{"compound": "Ag(100)|NiO|MgO at +1% strain", "method": "Our DFT code (PBE)", "work function [eV]": 3.44, "ordering energy [meV]": 153, "film's stress [N/m]": 4.42, "work of separation [J/m²]": 0.815}
{"compound": "CuNbF6", "space_group": "P-31c", "method": "a learned potential, on slabs that it relaxed and DFT didn't", "mean surface energy of the equilibrium shape, from slabs that a learned potential relaxed and DFT didn't [J/m²]": 0.15, "share of the equilibrium shape on its main form of face, from slabs that a learned potential relaxed and DFT didn't [%]": 59, "flatness of the equilibrium shape, from slabs that a learned potential relaxed and DFT didn't": 1, "elongation of the equilibrium shape, from slabs that a learned potential relaxed and DFT didn't": 1.2, "sphericity of the equilibrium shape, from slabs that a learned potential relaxed and DFT didn't": 0.93}
{"compound": "Si(111) terminated with 2/3 CH3 and 1/3 Br under −2% strain", "method": "Our DFT code (LDA)", "grafting energy [eV per site]": -0.146}
{"compound": "RbBi2Br7", "space_group": "P-1", "method": "r2SCAN+rVV10", "volume [Å³ per atom]": 35}
{"compound": "Hf2N2S", "space_group": "P-3m1", "system": "(01-11) surface", "method": "r2SCAN+rVV10", "ionization potential [eV]": 5.5}
{"compound": "CaScRh2", "space_group": "Fm-3m", "method": "r²SCAN", "net moment [μB per atom]": 0.0}
{"compound": "BaCl2·H2O", "space_group": "Pnma", "method": "r²SCAN", "density [g/cm³]": 3.32, "energy above competing phases [meV/atom]": 1, "cohesive energy [eV/atom]": 4.03, "measured": "density 3.28 g/cm³ (orthorhombic)"}
{"compound": "3-fold coordinated V_O with a neighboring Ti atom in HfO2 for Δμ(O) = −3 eV", "method": "Our DFT code (r2SCAN, Freysoldt)", "remark": "Fermi level 2 eV below the conduction edge", "formation energy [eV]": 2.66}
{"compound": "Li2PtAl(331) surface", "space_group": "F-43m", "method": "r²SCAN", "surface energy [J/m²]": 1.1}
{"compound": "SiC: 4H-SiC with 4 C and 1 H added, structure c54f9f", "method": "Our DFT code (PBEsol)", "energy from the start [eV]": -6.96}
{"compound": "ordered Hf0.5Ti0.5", "space_group": "P-6m2", "method": "r2SCAN+rVV10", "energy of formation [eV per atom]": 0.1}
{"compound": "H3C–Si–Si–OCH3 dimers", "method": "GGA-PBE", "strain and crowding energy [eV per dimer]": 0.23, "ionisation energy [eV]": 3.64}
{"compound": "AlSb on Ge5Sn3 at +0.3% strain, anion first", "method": "Our DFT code (PBE)", "remark": "positive if it keeps its carrier in the second material", "valence band offset [eV]": 0.308, "conduction band offset [eV]": 1.63}
{"compound": "Si: silicon with 1 As and 1 Sb added, and 3 Si removed, in charge state −1, structure 8d05f1", "method": "Our DFT code (PBEsol)", "energy from the start [eV]": -0.83}
{"compound": "NaGdS2", "space_group": "C2/m", "method": "r²SCAN", "energy of formation [eV per atom]": -2.1}
{"compound": "Rb2GeTeO6", "space_group": "R3", "method": "r2SCAN with spin-orbit coupling", "spin splitting at the valence edge in r2SCAN [meV]": 2, "spin splitting at the conduction edge in r2SCAN [meV]": 0.000, "Rashba coefficient of the conduction edge in r2SCAN [eV Å]": 0.00, "valley splitting of the valence edge in r2SCAN [meV]": 2}
{"compound": "LiNpO4", "space_group": "P21/c", "method": "r2SCAN+rVV10", "density [g/cm³]": 6.67, "energy above competing phases [meV/atom]": 23, "cohesive energy [eV/atom]": 5.58}
{"compound": "arsenic-doped ZnTe with a dopant concentration of 10^19.7 cm⁻³, grown at 690 °C and anion share 0.2", "method": "VASP (PBEsol)", "log10 of the holes per cm³": 19.70, "acceptor level [eV]": 0.0447, "log10 of the compensating charge per cm³": 13.58, "log10 of the solubility per cm³": 20.15, "supersaturation [eV]": -0.198}
{"compound": "CsSiN2H", "space_group": "Cm", "method": "r2SCAN+rVV10", "net moment [μB per atom]": 0.0}
{"compound": "Ac2BiI2", "space_group": "R-3m", "method": "optB86b-vdW", "energy of formation [eV per atom]": -1.3}
{"compound": "CaAcI5", "space_group": "P2/m", "method": "HSE", "calculated least direct gap [eV]": 3.11}
{"compound": "GdTiAs", "space_group": "I4/mmm", "method": "r²SCAN", "energy of formation [eV per atom]": -1.1}
{"compound": "GaSb, doped with 10^20.6 cm⁻³ Zn, grown at 700 °C with anion share 0.38 and 10^−1 bar of hydrogen, annealed at 400 °C", "method": "VASP (PBEsol)", "log10 of the holes per cm³": 20.60}
{"compound": "LaCu2Ge2(103) surface", "space_group": "I4/mmm", "method": "r2SCAN+rVV10", "surface energy [J/m²]": 1.2}
{"compound": "NaLuTiO4", "space_group": "P-421m", "method": "r2SCAN+rVV10", "volume [Å³ per atom]": 12}
{"compound": "ScCuZnP2", "space_group": "P3m1", "method": "HSE", "calculated band gap [eV]": 0.4}
{"compound": "AuOF", "space_group": "R-3", "method": "HSE", "calculated band gap [eV]": 3.0}
{"compound": "Hf4Ga2C3", "space_group": "R-3m", "method": "r²SCAN", "energy of formation [eV per atom]": -0.9}
{"compound": "La3O4I", "space_group": "P4/mmm", "method": "r2SCAN+rVV10", "volume [Å³ per atom]": 21}
{"compound": "BaBe4Si3", "space_group": "P4/mmm", "system": "(001) surface", "method": "r²SCAN", "remark": "perhaps lowered by a distortion", "surface energy [J/m²]": 0.7}
{"compound": "Rb3AlS3", "space_group": "C2/m", "method": "r²SCAN", "energy of formation [eV per atom]": -1.5}
{"compound": "ZnNiF6", "space_group": "P312", "method": "HSE", "calculated least direct gap [eV]": 4.04}